compound; space group; case; method; result
Ni2GeO4; Fd-3m; +3% uniaxial strain along [110], other dimensions held; PBEsol+U; net moment 0.57 μB per atom
Co3Si2; P4/mmm; -; SevenNet-0 (machine-learned potential); volume 10.9 Å³ per atom